Simulation summary

compound & symmetry & case & method & result \\
\hline
Na$_2$BO$_3$H & Pnma & temp. 300 K & r2SCAN meta-GGA & median lifetime (heat carriers along the best direction) 1.2 ps \\
KBe$_2$BO$_3$F$_2$ & R$\bar{3}$c & temp. 300 K & r2SCAN meta-GGA & median lifetime (heat carriers along the worst direction) 2.3 ps \\